At the r2SCAN+rVV10 level, a CuInP2S6-type monolayer of CuGaP2S6 (uniform polarization reversal at fixed lattice, starting with the dipole pointing up, s is the path length over all atoms) (remark: not checked against measurements) shows an electrostatic potential discontinuity Δφ(s = 0.27 Å), upper vacuum minus lower of 0.42 V, an electrostatic potential discontinuity Δφ(s = 0.54 Å), upper vacuum minus lower of 0.34 V, an electrostatic potential discontinuity Δφ(s = 0.81 Å), upper vacuum minus lower of 0.24 V, an electrostatic potential discontinuity Δφ(s = 1.05 Å), upper vacuum minus lower of 0.13 V and an electrostatic potential discontinuity Δφ(s = 1.35 Å), upper vacuum minus lower of 0.00 V.